Calculated properties

| compound | system | theory | result |
|---|---|---|---|
| fivefold site on the (01-12) surface of GaF3 | top Ga atom (originally bonded to 5 F) carrying 1 SCH3 (the surface has 1 F fewer), 2.01 nm² surface cell | r²SCAN+rVV10 | atoms-in-molecules (AIM) Bader charge of Ga 2.08 e; total ligand charge by Bader partitioning -0.26 e; outward displacement Δz of the gallium atom 0.19 Å; shortest surface bond of the Ga atom 1.89 Å; number of remaining Ga–surface bonds 5 |
| rhombohedral perovskite LaAlO3 | substitutional Ga impurity at the Al site (Ga_Al) | r2SCAN | Q_Bader(Ga), q = 0 2.03 e |